Computed values

RbSbS2 (space group P-1), neutral rubidium vacancy (site 1 of 2), 32-atom simulation cell, with respect to the elemental phases
functional: DFT-LDA
remark: doubtful: it includes the strain energy of another functional's geometry
formation enthalpy: 3.7 eV

TaNb2MoC2 (space group P3m1), zirconium substitutional on tantalum, 1-in-4 replacement
functional: r²SCAN
lattice parameter a: 3.122 Å
unit cell dimension c: 9.794 Å
average distance from the dopant site to its 3 nearest neighbors: 2.260 Å
lattice volume change on a per-atom basis: 1.192 %

IrCo (space group R-3m), (10-11) facet, 9.1 Å thick film
functional: PET-OMat-S (machine-learned potential)
E_surf: 2.3 J/m^2

SrAgF4 (space group I4/mcm)
functional: SevenNet-l3i5 (machine-learned potential)
incompressibility: 55 GPa

Ta6Ru5Rh (space group C2/m)
functional: vdW-DF2
remark: doubtful: it includes the strain energy of another functional's geometry
enthalpy of formation: -0.3 eV per atom

RuIr8 (space group I4/mmm), (110) facet, 5.7 Å thick film
functional: HSE
calculated E_gap: 0.0 eV

Pd2ZnIn (space group P4/mmm), Cd substituting for In, 1 in 8
functional: r2SCAN+D3(BJ)
D(E) averaged from about 0.4 eV below to about 0.4 eV above EF: 0.359 states/eV per atom

Hf2TiRu4Al (space group Pmmm)
functional: GGA-PBEsol
volume per atom: 15 A^3/atom

ordered PbSe0.375Te0.625 (space group Pmm2)
functional: HSEsol
calculated largest energy gap near the Fermi level: 0.769 eV
calculated highest occupied to lowest unoccupied eigenvalue gap: 0.769 eV

SrCoZnP (space group P4/nmm)
functional: HSE
net spin moment: 0.1 μB per atom

Ir4Ni2Pd3 (space group Immm)
functional: r2SCAN-L
calculated E_gap: 0.0 eV

Fe5Ge (space group P-3m1), neutral iron antisite on the germanium site, in the iron-rich limit, using a cell of 36 atoms
functional: r2SCAN+rVV10
remark: doubtful: it includes the strain energy of another functional's geometry
formation enthalpy: -0.3 eV